NHS$_2$O$_4$F$_2$ in P2$_1$, no. 4 by r2SCAN+rVV10 → conduction-band effective mass 0.71 m_0
TlBa$_2$BiO$_6$ in C2/m, no. 12 by r²SCAN → conduction-band effective mass 0.54 m_0
Ni2ScTaO6 in R3 by r2SCAN+U → conduction-band effective mass 4.90 m_0
C$_{15}$H$_{14}$O$_2$ in P-1, no. 2 by r2SCAN+rVV10 → conduction-band effective mass 4.40 m_0
Mg$_9$Si$_5$ in R-3c, no. 167 by r²SCAN → conduction-band effective mass 0.32 m_0
RbKCuBr4 in P21/m by r2SCAN+rVV10 → conduction-band effective mass 2.10 m_0
Na$_2$CdUSe$_4$ in P2/m, no. 10 by r2SCAN+rVV10 → conduction-band effective mass 4.20 m_0
RbCdAlF$_6$ in Imma, no. 74 by r²SCAN → conduction-band effective mass 0.64 m_0